{"compound": "rhombohedral aluminium carbide", "system": "(0001) biaxial strain, ε = -3%", "method": "PBE", "perpendicular strain ε_⊥ along the (0001) normal [%]": 0.930}
{"compound": "CoNi₂Cu₂", "space_group": "R3m", "system": "(0001) biaxial strain, ε = -0.75%", "method": "r2SCAN", "perpendicular strain ε_⊥ along the (0001) normal [%]": 0.452}
{"compound": "wurtzite InAs", "space_group": "P63mc", "system": "+0.5% biaxial strain in the (0001) plane", "method": "PBEsol", "perpendicular strain ε_⊥ along the (0001) normal [%]": -0.281}
{"compound": "ordered ZnS₀.₅Se₀.₅", "space_group": "P6₃mc", "system": "(0001) biaxial strain, ε = +3%", "method": "PBE", "perpendicular strain ε_⊥ along the (0001) normal [%]": -1.665}
{"compound": "ZrMoN₂", "space_group": "R-3m", "system": "(0001) biaxial strain, ε = +1.5%", "method": "PBEsol", "perpendicular strain ε_⊥ along the (0001) normal [%]": -1.652}
{"compound": "ordered MnS₀.₅Se₀.₅", "space_group": "R-3m", "system": "(0001) biaxial strain, ε = +1.5%", "method": "PBEsol", "perpendicular strain ε_⊥ along the (0001) normal [%]": -1.402}
{"compound": "layered α-lithium aluminum oxide", "system": "(0001) biaxial strain, ε = +1%", "method": "PBEsol", "perpendicular strain ε_⊥ along the (0001) normal [%]": -0.249}
{"compound": "NiAs-type TiAs", "space_group": "P63/mmc", "system": "+1.6% biaxial strain in the (0001) plane", "method": "PBEsol", "perpendicular strain ε_⊥ along the (0001) normal [%]": -1.526}
{"compound": "ScGaAl2N4", "space_group": "P3m1", "system": "-1% biaxial strain in the (0001) plane", "method": "PBEsol", "perpendicular strain ε_⊥ along the (0001) normal [%]": 0.725}
{"compound": "ScGe₂SbTe₅", "space_group": "P3m1", "system": "(0001) biaxial strain, ε = -0.75%", "method": "rev-vdW-DF2", "perpendicular strain ε_⊥ along the (0001) normal [%]": 0.587}
{"compound": "Nb₃ReS₄Se₄", "space_group": "P3m1", "system": "(0001) biaxial strain, ε = -2%", "method": "r²SCAN+D3(BJ)", "perpendicular strain ε_⊥ along the (0001) normal [%]": 0.547}
{"compound": "Fe₃CdSn", "space_group": "R3m", "system": "(0001) biaxial strain, ε = +1.5%", "method": "PBE", "perpendicular strain ε_⊥ along the (0001) normal [%]": -0.716}
{"compound": "ordered TiSe₁.₅Te₀.₅", "space_group": "P3m1", "system": "(0001) biaxial strain, ε = +1%", "method": "PBE+D3(BJ)", "perpendicular strain ε_⊥ along the (0001) normal [%]": -0.790}
{"compound": "ordered In₀.₇₅Al₀.₂₅As", "space_group": "R3m", "system": "(0001) biaxial strain, ε = -2.4%", "method": "PBEsol", "perpendicular strain ε_⊥ along the (0001) normal [%]": 1.473}
{"compound": "GeSi₃C₃Sn", "space_group": "P3m1", "system": "(0001) biaxial strain, ε = +2%", "method": "rev-vdW-DF2", "perpendicular strain ε_⊥ along the (0001) normal [%]": -0.337}
{"compound": "Hf₃CN₂", "space_group": "P6₃22", "system": "(0001) biaxial strain, ε = +1.6%", "method": "r2SCAN", "perpendicular strain ε_⊥ along the (0001) normal [%]": -0.479}
{"compound": "In₉Ga₃Se₆TeS₅", "space_group": "P31m", "system": "(0001) biaxial strain, ε = -2%", "method": "PBE+D3(BJ)", "perpendicular strain ε_⊥ along the (0001) normal [%]": 1.151}
{"compound": "ordered TiS₁.₅Se₀.₅", "space_group": "P3m1", "system": "(0001) biaxial strain, ε = +0.75%", "method": "rev-vdW-DF2", "perpendicular strain ε_⊥ along the (0001) normal [%]": -0.447}
{"compound": "CeZr", "space_group": "R-3m", "system": "+1% biaxial strain in the (0001) plane", "method": "PBEsol", "perpendicular strain ε_⊥ along the (0001) normal [%]": -0.758}
{"compound": "W₂Mo₂S₅Se₃", "space_group": "P3m1", "system": "(0001) biaxial strain, ε = +1.2%", "method": "r²SCAN+D3(BJ)", "perpendicular strain ε_⊥ along the (0001) normal [%]": -0.459}
{"compound": "GaAlO₃", "space_group": "R32", "system": "(0001) biaxial strain, ε = -2%", "method": "PBEsol", "perpendicular strain ε_⊥ along the (0001) normal [%]": 1.319}
{"compound": "CdGeSb₂Te₅", "space_group": "P3m1", "system": "(0001) biaxial strain, ε = -2%", "method": "rev-vdW-DF2", "perpendicular strain ε_⊥ along the (0001) normal [%]": 2.247}
{"compound": "ZnTiBi₂", "space_group": "P3m1", "system": "(0001) biaxial strain, ε = -1.2%", "method": "PBE", "perpendicular strain ε_⊥ along the (0001) normal [%]": 1.639}
{"compound": "NaMo₆Se₈", "space_group": "R-3", "system": "(0001) biaxial strain, ε = -2.4%", "method": "PBEsol", "perpendicular strain ε_⊥ along the (0001) normal [%]": 1.427}